Computed values

CaLaFeSbO6 in #1, (1 -1 1) slab, top layer O, then FeSb, from the bulk band edges; r2SCAN+U; electron affinity: 2.59 eV
ZrSnTe in #129, (1 0 0) slab, top layer a half layer of ZrSnTe, then ZrSnTe; DFT (r2SCAN); work function: 4.49 eV
Lu2CdS4 in Fd-3m, (111) surface, ending in half a plane of Lu over Cd, from the bulk band edges; hybrid DFT (HSE06); electron affinity: 3.10 eV
Si2(CN2)N2 in #41, interstitial Mo atom; hybrid DFT (HSE06); zero phonon line (electron capture at charge +1): 3.62 eV; relaxation energy (electron capture at charge +1): 1.05 eV; mean phonon energy (electron capture at charge +1): 75 meV; lower bound on the Huang Rhys factor (electron capture at charge +1): 14.0; classical barrier to nonradiative capture (electron capture at charge +1): 1.58 eV; emission peak if radiative (electron capture at charge +1): 2.57 eV